| formula | symmetry | functional | result |
|---|---|---|---|
| TlFe2AuBr8 | P-1 | r2SCAN+U+rVV10 | hole mass 15° off the ab-plane normal 2.2 m0; hole effective mass mh* at 20° from [010] 2.9 m0; valence-band hole effective mass at an angle of 16° to the reciprocal axis a* 5.0 m0 |
| Y2(CN2)NI | Cmmm | r²SCAN | effective hole mass along the crystallographic c axis 0.69 m0; hole effective mass along a 3.3 m0; effective hole mass parallel to b 4.2 m0 |
| K5AsS4Cl2 | Amm2 | r2SCAN+rVV10 | effective hole mass parallel to b 1.4 m0; effective hole mass along the crystallographic c axis 2.1 m0 |
| ThSrP2S8 | P42/mbc | r2SCAN+rVV10 | hole eff. mass (ab plane) 3.0 m0; effective hole mass along the crystallographic c axis 3.2 m0 |
| Sr3GeAs4 | Pnma | r2SCAN+rVV10 | effective hole mass parallel to b 0.14 m0; effective hole mass along the crystallographic c axis 0.73 m0; hole effective mass along a 1.8 m0 |
| Rb3LaSc2Se6 (rubidium lanthanum scandium selenide) | C2/m | r2SCAN+rVV10 | hole effective mass along a 0.54 m0; effective hole mass parallel to b 0.59 m0; hole effective mass mh* normal to the (001) plane 4.2 m0 |
| ZnNa2B6O11 | C2/c | r²SCAN | effective hole mass along a direction tilted 3° from the c axis 3.9 m0; valence-band hole effective mass at an angle of 3° to the reciprocal axis a* 34 m0; effective hole mass parallel to b 47 m0 |
| CoTl2GeO6 | R3 | r2SCAN+U | hole eff. mass (ab plane) 2.3 m0; effective hole mass along the crystallographic c axis 4.1 m0 |
| MoTeS | R3m | r2SCAN+rVV10 | hole eff. mass (ab plane) 0.81 m0; effective hole mass along the crystallographic c axis 1.6 m0 |
| yttrium scandate (YScO3) | Imma | r²SCAN | hole effective mass along a 0.68 m0; effective hole mass along the crystallographic c axis 1.8 m0; effective hole mass parallel to b 2.9 m0 |
| Rb2NiPd3F12 | C2 | r2SCAN+U | effective hole mass parallel to b 1.1 m0; hole mass 9° off the ab-plane normal 17 m0 |
| Tl3Sc2VS6 (thallium scandium vanadium sulfide) | C2/m | r²SCAN | hole mass 4° off the ab-plane normal 0.20 m0; hole effective mass at 4° from the a axis 0.80 m0; effective hole mass parallel to b 1.2 m0 |